Computed values

Formula, Method, Formation energy [eV per atom], expt.
L12 Ni3Ti, MS-PBEl, -0.47, "Ni3Ti (DO24, P63/mmc): formation enthalpy -140 kJ/mol"